First-principles data

Formula, Symmetry, Case, Theory, Remark, Result
diamond cubic Si, -, "(Na_i + Pt_Si) complex, spin-polarized, total moment 1 μB at charge state 0 and 0 μB at charge state -1", HSE06, "the spin is unsure; from an extrapolated curve; such barriers missed their lab check, and real ones can be far lower", "classical hole-capture energy barrier from the crossing of the configuration-coordinate curves, initial charge -1 0.93 eV"
ion-pair production in the gas phase (e + TeO2F2 → TeOF2⁺ + O⁻ + e), -, -, r2SCAN-D4//ωB97X-D3(BJ), not checked against measurements, reaction threshold energy from thermochemistry at 0 K 11.44 eV
pair of neutral B and Si atoms in vacuum, -, "different orbitals for different spins, lowest state found", scalar-relativistic r2SCAN, -, net number of unpaired electrons at 0.3 Å 1; net number of unpaired electrons at 0.35 Å 1; net number of unpaired electrons at 0.4 Å 1; net number of unpaired electrons at 0.45 Å 1; net number of unpaired electrons at 0.5 Å 1; net number of unpaired electrons at 0.6 Å 1
monoclinic Ga2O3, -, "P_O, charge 0, spin 1/2, on the O site with 3 Ga at a mean 1.91 Å, about Cs symmetry, nucleus: Ga with 5 O at 1.95 to 2.18 Å and 1 P at 2.27 Å, 2.27 Å from the atom with the most spin, mean of 2 alike", HSE06, this charge is never the stable one, e²qQ/h for ⁶⁹Ga -31.1 MHz; nuclear quadrupole coupling asymmetry η 0.24; net unpaired spin inside the atomic Voronoi polyhedron 0.017 electrons; s-projected spin magnetization within the atom's PAW sphere 0.002 electrons; p-projected spin magnetization within the atom's PAW sphere 0.004 electrons; d-projected spin magnetization within the atom's PAW sphere 0.004 electrons
bare Mo(110) slab, -, "inhibitor layer of 1-hexyne (bound by BuCCH → C6H9* + ½ H2), supercell area of 1.54 nm²", r2SCAN+rVV10, this method missed its lab check on layers' densities and losses, reaction energy per newly adsorbed molecule as the surface density rises from 3.9 to 4.6 molecules/nm² -2.85 eV; reaction energy per newly adsorbed molecule as the surface density rises from 4.6 to 5.2 molecules/nm² -2.15 eV; reaction energy per newly adsorbed molecule as the surface density rises from 5.2 to 5.9 molecules/nm² -2.22 eV; reaction energy per newly adsorbed molecule as the surface density rises from 5.9 to 6.5 molecules/nm² -0.30 eV
interstitial oxygen in amorphous gallium zinc oxide (Ga:Zn = 5:1), -, "peroxide dumbbell when relaxed at charge 0, O–Ga 2.00 Å and O–Zn 2.32 Å at one end, O–Ga 1.89/1.93 Å at the other", HSE06 (relaxed in HSE06), "a learned potential made the glass; not checked against measurements, and a related check on crystals missed; one site in one model", U_eff -1.14 eV
beta-Si3N4, -, "B_Si, lowest-energy configuration for each charge state", HSE06, not checked against measurements, "(0/-) defect level above the top of the valence band 0.80 eV; pressure coefficient of the (0/-1) transition level relative to the valence band maximum -4 meV/GPa; pressure coefficient of the (0/-1) transition level relative to the conduction band, as depth below the CBM 18 meV/GPa"
O vacancy with added H near the interface of SiO2 on 4H-SiC(11-20), -, 0.6 angstroms inside the SiO2 (amorphous) from interface 1, HSE06, one site in one model; the passivant doesn't stay bonded at the defect; this method missed its lab check, "A_iso(29Si) of the atom with the highest spin population, q = +2 -178.3 MHz"
Cu, Fm-3m, "under (111)[11-2] shear, all other stress components relaxed", RPBE, the same calculation in r2SCAN missed its lab check, ideal shear strength (first maximum of the true stress) 1.98 GPa
periclase (MgO), -, C_i, DD-RSH-CAM, this charge state isn't settled, d_NN(C–O) at q = +4 1.38 Å; d_NN(C–O) at q = +1 1.18 Å; d_NN(C–O) at q = 0 1.27 Å; d_NN(C–O) at q = -1 1.37 Å; d_NN(C–O) at q = -2 1.50 Å
C, Fd-3m, "As_i, charge state +1, 2 unpaired electrons, free-carrier scattering neglected, defect concentration 1 × 10²⁰ cm⁻³", HSE06 (partly with r2SCAN force constants) + T-matrix and Boltzmann transport, "the same calculation in r2SCAN missed its lab check on dopants that give free carriers; leaves out scattering by the defect's spin or reorientation; from a small supercell, whose images affect the defect strongly", loss of lattice thermal conductivity (LTC) at room temperature 84 %; Δ(1/κ) at room temperature 2.0 m K/kW
gaseous GeMe(OH)3, -, name: trihydroxy(methyl)germane, binary-encounter-Bethe (BEB) theory on Hartree-Fock orbitals with an ωB97M-V threshold, not checked against measurements, Maxwellian EII rate coefficient at kT_e = 2 eV 9e-17 m³/s; Maxwellian EII rate coefficient at kT_e = 3 eV 1e-15 m³/s; Maxwellian EII rate coefficient at kT_e = 5 eV 8.9e-15 m³/s; Maxwellian EII rate coefficient at kT_e = 10 eV 5.8e-14 m³/s
amorphous In2O3, -, "O atom (bonded to 4 In; 3.92 Å from the defect) at interstitial H (charge +1; as a hydroxyl; nearest metals In at 2.4 Å, In at 2.4 Å, In at 2.8 Å, In at 2.9 Å and In at 3.3 Å)", r2SCAN, such values missed their lab check; a learned potential made the glass, C_Q(¹⁷O) -2.28 MHz; asymmetry parameter of the nuclear quadrupole interaction 0.38
wurtzite AlN, -, "Ag_Al, defect charge -2, conc. 1E20 cm-3, w/o free-carrier scattering, directional avg.", r2SCAN + T-matrix and Boltzmann transport, this method missed its lab check on dopants that give free carriers; the defect's scattering is probably a little low, phonon thermal conductivity at room temperature with mean free paths limited to 20 nm by boundary scattering 27.1 W/m·K; phonon thermal conductivity at room temperature with mean free paths limited to 100 nm by boundary scattering 54.6 W/m·K; phonon thermal conductivity at room temperature with mean free paths limited to 1000 nm by boundary scattering 82.8 W/m·K
"(Zn, Zr)-codoped w-AlN with Zn on 16.7% and Zr on 16.7% of cation sites", -, "cell and ions relaxed to zero stress, single Al32Zn8Zr8N48 SQS cell", r2SCAN+rVV10, -, effective coordination of Al atoms 3.9; mean bond length of aluminum atoms 1.899 Å; effective coordination of Zn atoms 3.9; mean bond length of zinc atoms 2.037 Å; effective coordination of Zr atoms 4.0; mean bond length of zirconium atoms 2.064 Å
"3-hexyne adsorbed on Ru(0001), with a full layer of H in fcc hollows", -, "coverage 0.99 per nm², reacted: C6H11 (with H from the surface, on H and Ru)", rev-vdW-DF2, not checked against measurements; other products may be lower, energy change on reactive adsorption of the gas-phase molecule (negative if exothermic) -1.38 eV
the gas-phase dissociation AlMe2(acac)⁺ → AlMe2 + acac⁺ (rearranged), -, acac: acetylacetonato, ωB97M-V//ωB97X-D3(BJ), not checked against measurements, 0 K dissociation energy 6.22 eV
a shorted capacitor of tetragonal (P4mm) BaTiO3 (001) between Ir(001) electrodes, -, "16 cation planes thick, ending in TiO2 below and BaO above, fcc Ir strained to fit the film, abrupt single-domain model", LDA on r2SCAN+rVV10 geometries, "not checked against measurements; a band edge may be pinned at the Fermi level; carriers spilled into the film in r2SCAN+rVV10, so barriers and fields reflect a pinned band edge, not the interface", change in mean electron barrier of both interfaces on polarization reversal (P_up − P_down) 0.65 eV
polar orthorhombic HfO2 (space group 29) with cation-site Gd at 12.5% and compensating O vacancies on 3.12% of the O sublattice, -, "cell and ions relaxed to zero stress, single Hf28Gd4O62 SQS cell", HSE06 on r2SCAN+rVV10 geometries, not checked against measurements; 4f levels left out, calculated band gap (counting any defect levels) 5.4 eV
8-formula-unit anatase TiO2 supercell with 6 Sn substituted for Ti, -, "one SQS realization, zero-stress geometry, symmetry C2/m, undistorted anatase axes a ≤ b, monodomain at 0 K with strain held fixed", r2SCAN+rVV10 with PBEsol's Born charges and ε∞, this method missed its lab check, b-axis large-signal dielectric constant κ for a ±1 MV/cm field swing 14.6; induced polarisation along the b axis at 1 MV/cm 1.20 μC/cm²; volumetric capacitive energy density at 1 MV cm⁻¹ along b 0.61 J/cm³
reaction 2 Ru(CO)5(g) + 3/2 Si2H6(g) → Ru2Si3(s) + 10 CO(g) + 9/2 H2(g), -, -, ωB97M(2) with measured sublimation enthalpies and rev-vdW-DF2's formation energy of the solid, the same calculation in ωB97M-V missed its lab check, enthalpy of reaction at 298 K 0.75 eV
aqueous oxidation of the Si-Si bond of SiH(OH)-SiH2 in the ring SiH(OH)(SiH2)4 (a cluster model of amorphous silicon) by peracetic acid, -, "stepwise oxidation mechanism, 3 additional explicit waters, etchant concentration 1 mol/L", LC-ωPBE-D3(BJ)/SMD//B3LYP-D4, this method missed its lab check, "effective activation Gibbs energy at 25 °C (maximum rise above the lowest preceding minimum, reactants included) 93.5 kJ mol⁻¹; log10 of the pseudo-first-order Eyring rate constant per bond in s⁻¹ at 25 °C and 1 mol/L etchant -3.6"
amorphous SiO2 surface with an OH density of 4.1 nm⁻², -, "reaction O-H* + SiMe3(OMe) → O-SiMe2(OMe)* + CH4 (first ligand exchange), surface supercell of 1.45 nm²", transition-state theory on HSE06-D3(BJ)//r2SCAN+rVV10, r2SCAN+rVV10 missed its lab check on barriers; a higher saddle may lie on the way; one patch of a glass that a learned potential made; the reference surface relaxed to a lower form, log10 of the rate coefficient in s⁻¹ for crossing the barrier out of the adsorbed state at 100 °C -13.0; log10 of the rate coefficient in s⁻¹ for crossing the barrier out of the adsorbed state at 200 °C -7.7; log10 of the rate coefficient in s⁻¹ for crossing the barrier out of the adsorbed state at 300 °C -4.3; log10 of the rate coefficient in s⁻¹ for crossing the barrier out of the adsorbed state at 400 °C -1.9
water-solvated [TaO(C4H5O4)(OH)2(H2O)2] complex, -, "distorted octahedral, singlet, ligand bound by 1 carboxyl O, protonated at carboxyl O; ligand, in any protonation state: succinate", B3LYP-D4/C-PCM with no outer waters, -, Ta–O(carboxyl) bond length 2.082 Å; Ta–oxo bond length 1.765 Å; r(Ta-OH) 1.952 Å; shortest Ta–OH2 bond length 2.217 Å; Ta–H2O bond length (max) 2.395 Å
surface vacancy V_Al on Al-terminated Al3Nb(110) (D0_22 structure), -, ideal surface with the energetically preferred termination, RPBE + transition-state theory with r2SCAN vibrations, the same calculation in r2SCAN missed its lab check on pure metals' adatoms, "log10 of the [-110]-direction defect diffusion coefficient in cm²/s at 300 °C -8.3; lg(δD) for surface mass transport parallel to [-110], δD in cm³/s, T = 100 °C, stoichiometric crystal -35.8; lg(δD) for surface mass transport parallel to [-110], δD in cm³/s, T = 300 °C, stoichiometric crystal -26.6; lg(δD) for surface mass transport parallel to [-110], δD in cm³/s, T = 400 °C, stoichiometric crystal -24.0"
pair of neutral Cu and Se atoms in vacuum, -, "lowest-energy state found, zero impact parameter, as a function of c.m. collision energy", scalar-relativistic MP2, not checked against measurements, turning-point distance for a collision energy of 1 eV 1.648 Å; turning-point distance for a collision energy of 3 eV 1.575 Å; turning-point distance for a collision energy of 10 eV 1.428 Å; turning-point distance for a collision energy of 30 eV 1.234 Å; turning-point distance for a collision energy of 100 eV 0.996 Å
cyclo[C(CH2)CCHCHCH] on Si-terminated PtSi(011) (axes b < a < c), -, -, rev-vdW-DF2, this method missed its lab check, formation energy with CH4(g) and H2(g) as reference states 6.13 eV
reaction C2* → 2 C* on Al/Sc-terminated Al3Sc(111) precovered with 13.8 Al per nm², -, A = 1.16 nm², harmonic transition-state theory on rev-vdW-DF2, this method missed its lab check on clean surfaces' barriers, "log10(k_f/s⁻¹) at 200 °C 9.5; log10(k_f/s⁻¹) at 300 °C 10.1; log10(k_f/s⁻¹) at 400 °C 10.6; log10(k_rev/s⁻¹) at 300 °C, per site at unit coverages 1.7"
hydroxylated (-111) face of monoclinic-phase HfO2 with singly coordinated OH at 2.3 nm⁻² and bridging OH at 2.3 nm⁻², -, "band of the bend of OH bonded to two Hf (the lower in wavenumber of 2 such; 2 modes per cell) at the reacting site before the step O-H* + HfBr4 → O-HfBr3* + HBr, simulation cell of 1.3 nm²", PBEsol, such values missed their lab check in r2SCAN+rVV10, intensity-weighted mean harmonic frequency 1015 cm⁻¹
polar orthorhombic (Pca21) ZrO2 with Ti on 9.38% of the cation sites, -, "stress-free, one quasi-random Zr29Ti3O64 cell, uniform polarization reversal through the tetragonal structure", HSE06 on r2SCAN+rVV10 geometries, -, calculated band gap (at the transition state) 4.8 eV
a-InGaZnO (In:Ga:Zn = 5:1:3), -, "In atom (bonded to 6 O; 2.76 Å from the defect) at interstitial H (charge +1; as a hydroxyl; nearest metals Zn at 2.4 Å, In at 2.6 Å, Ga at 2.6 Å, In at 2.8 Å and In at 3.1 Å)", r2SCAN, "such values missed their lab check, which had only other elements; a learned potential made the glass", ¹¹⁵In C_Q 265 MHz; asymmetry parameter of the nuclear quadrupole interaction 0.34
ion-pair production in the gas phase (e + MoF3Cl2 → MoF3Cl⁺ + Cl⁻ + e), -, -, PBE0-D3(BJ)//ωB97X-D3(BJ), not checked against measurements, reaction threshold energy from thermochemistry at 0 K 8.22 eV